Computed values

| formula | space group | case | functional | remark | surface energy [J/m²] |
|---|---|---|---|---|---|
| trigonal AlBNP(11-20) surface | #156 | 6.3 Å film | PBE | - | 1.2 |
| α-quartz beryllium difluoride(0001) surface | #152 | 8.7 Å film | r²SCAN | - | 1.0 |
| orthorhombic ordered MnGa$_{0.5}$Al$_{0.5}$(1 1 0) surface | #47 | 8.7 Å film | PET-OMat-S (machine-learned potential) | - | 1.4 |
| orthorhombic AlIn$_{2}$As$_{2}$Sb(0 1 0) surface | #44 | 8.7 Å film | LDA | doubtful: it includes the strain energy of another functional's geometry | 0.7 |
| antifluorite disodium telluride(3 1 1) surface | - | 8.7 Å film | PBE | doubtful: it includes the strain energy of another functional's geometry | 0.4 |
| rhombohedral Sn$_{4}$As$_{3}$(10-11) surface | #166 | 3.5 Å film | PBEsol | - | 0.7 |
| pyrite-type palladium diselenide(0 0 1) surface | - | 9.4 Å film | optB86b-vdW | doubtful: it includes the strain energy of another functional's geometry | 0.5 |
| CoAuSi2 | Pmc21 | (010) surface, 12.0 Å film | PBE | - | 1.3 |